Q: What does PBEsol ΔSCF on r2SCAN+rVV10 geometries give for a surface In atom (bonded to 3 O, and to C of the adsorbate; 0.5 Å below the adsorbate-free surface's top heavy atom) beside reacted (3-dimethylaminopropyl)dimethylindium (split into C6H15InN (on O) and CH3 (on In)) on bare amorphous InGaZnO4 substrate (adsorbed at a surface density of 0.86 × 10¹⁴ per cm²) (remark: its lab check passed, but had no case like this; one small patch, and a learned potential made the glass; other products may be lower)?
A: The XPS chemical shift of In 3d5/2 from the substrate component is -0.34 eV.